## F-Si(100) surface (2×1, 1 F on each dimer atom), etch step (*Si)2(*SiF)SiF + HF(g) → (*Si)(*SiF)SiF2 + *SiH (HF breaking the Si-Si back bond; doped with P; P in place of a subsurface Si, two bonds from the site), 1.18 nm² surface cell
r2SCAN+rVV10 results
remark: a state is metallic, and so sensitive to the k-mesh; for very heavy doping, and the dopant's effect is uncertain by about 0.1 eV
dipole change Δμ per cell along the outward surface normal (adsorbed-product state minus starting surface): 0.00 e Å

## amorphous SiO2 surface with a coverage of 4.1 OH/nm², etch step (*O)2SiF2 + MeOH(g) → (*O)SiF2(OCH3) + *OH (MeOH breaking the Si-O back bond; once the site has reacted with 1 HF), reacting Si: initial d(Si-F) = 1.57, 1.58 Å, d(Si-O) = 1.59, 1.61 Å, 1.61 Å bond broken, 1.45 nm² supercell
r2SCAN+rVV10 results
remark: one patch of a glass that a learned potential made; one site of one small amorphous model; the surface is metastable, as it has a lower form
dipole change Δμ per cell along the outward surface normal (adsorbed-product state minus starting surface): 0.08 e Å